First-principles data

| formula | symmetry | method | shear modulus [GPa] | elastic modulus [GPa] | Poisson's ratio ν | ρ_calc [g/cm^3] | hydrostatic bulk modulus [GPa] | universal anisotropy index (5G_V/GR + KV/KR − 6) |
|---|---|---|---|---|---|---|---|---|
| Ag₄Se₈Sn₃ | No. 166 | r²SCAN+rVV10 | 12.7 | 35.7 | 0.40 | 6.41 | 61.0 | 5.4 |
| ZnFeRhO4 | Imma | r²SCAN+U | 61.7 | 167 | 0.36 | 6.29 | 192 | 0.19 |
| Zr2Mn2Si2C | C2/m | DFT-r2SCAN | 103 | 255 | 0.23 | 6.06 | 158 | 0.41 |
| MoSiTi | No. 62 | DFT-r2SCAN | 108 | 274 | 0.27 | 6.29 | 194 | 0.36 |
| Fe₂InY | No. 51 | DFT-r2SCAN | 47.0 | 119 | 0.27 | 6.96 | 84.0 | 0.91 |
| Cr₈FeS₁₆Zn₃ | No. 160 | DFT-r2SCAN | 45.2 | 117 | 0.29 | 3.94 | 94.4 | 0.17 |
| MgCdTeSe | I212121 | r²SCAN+rVV10 | 14.3 | 38.9 | 0.36 | 4.68 | 45.5 | 1.1 |
| MgNb₄O₁₂V | No. 1 | r²SCAN+U | 56.7 | 146 | 0.29 | 4.82 | 115 | 0.47 |
| Al₂IrSr | No. 166 | DFT-r2SCAN | 44.2 | 111 | 0.26 | 6.14 | 70.5 | 3.4 |
| ordered Mg₀.₇₅Cd₀.₂₅O | No. 47 | DFT-r2SCAN | 98.0 | 244 | 0.25 | 4.98 | 160 | 0.15 |
| Ca₄GeSb | No. 123 | DFT-r2SCAN | 24.1 | 59.8 | 0.24 | 3.06 | 38.0 | 0.35 |
| O₃Sn₂ | No. 148 | r²SCAN+rVV10 | 23.6 | 59.0 | 0.25 | 5.64 | 23.5 | 6.6 |
| LaSc2Zn3 | P4/mmm | DFT-r2SCAN | 32.2 | 83.4 | 0.29 | 5.65 | 66.8 | 2.4 |
| BHf₂Sb | No. 194 | DFT-r2SCAN | 70.6 | 180 | 0.27 | 11 | 131 | 0.46 |
| As₂MgSe₄ | No. 166 | r²SCAN+rVV10 | 24.7 | 62.0 | 0.25 | 5.15 | 37.3 | 1.1 |
| Co₂CrMn₃O₂₄P₆ | No. 1 | r²SCAN+U | 52.1 | 140 | 0.34 | 3.58 | 148 | 1.5 |
| Ba₃LaO₄ | No. 139 | DFT-r2SCAN | 40.5 | 105 | 0.30 | 6.37 | 86.0 | 0.05 |
| Ba3Sn2VO9 | C2/m | r²SCAN+U | 103 | 255 | 0.23 | 6.91 | 160 | 0.02 |
| ordered Mg₀.₅Zn₀.₅Ru | No. 99 | DFT-r2SCAN | 80.6 | 201 | 0.25 | 8.36 | 127 | 3.3 |
| CuGa₄Ni | No. 140 | DFT-r2SCAN | 29.5 | 81.2 | 0.38 | 7.62 | 109 | 0.33 |
| AgAl₂Fe | No. 123 | DFT-r2SCAN | 63.5 | 162 | 0.27 | 6.46 | 119 | 1.7 |
| RhSe₆Ti₂ | No. 12 | r²SCAN+rVV10 | 18.8 | 48.4 | 0.29 | 5.72 | 32.4 | 4.0 |
| C₇Nb₁₀ | No. 12 | DFT-r2SCAN | 137 | 345 | 0.26 | 7.60 | 236 | 0.17 |
| Ag₂CuMg | No. 139 | DFT-r2SCAN | 30.5 | 82.6 | 0.35 | 7.89 | 94.4 | 3.0 |